Q: What does r2SCAN+rVV10 give for a C atom (bonded to 3 H and N; one of 2 alike) of intact adsorbed SiMe3(NMe2) on amorphous HfO₂ surface with F at an areal density of 6.7 atoms/nm² (adsorbed at a surface density of 0.84 × 10¹⁴ per cm²) (remark: one small patch, and a learned potential made the glass; the surface is metastable, as it has a lower form)?
A: The bonded C–H distance is 1.09 angstrom, the bonded C–N distance is 1.49 angstrom and the vertical offset Δz from the highest non-H atom of the pre-adsorption surface is -0.5 angstrom.